DFT results

ZrPoTe in P63mc, No. 186 by rev-vdW-DF2 -> reflectance at 589 nm 31.83 %, refractive index at 589 nm 2.760, extinction coefficient at 589 nm 1.434, refractive index at 193 nm 1.678, extinction coefficient at 193 nm 1.709
BeZnGe2N4 in Aem2 by PET-OMAD-S (machine-learned potential) -> energy of formation -0.48 eV per atom
Au2Li7 in P-31m, No. 162 by PBEsol -> volume 16.5 Å³ per atom
Hf2PdN in Cmcm, +3% uniaxial strain along [100], other dimensions held by r2SCAN -> density of states within about 0.2 eV of the Fermi level 0.586 states/eV per atom, energy relative to the unstrained cell 12.08 meV/atom, uniaxial stress, positive in tension 8.634 GPa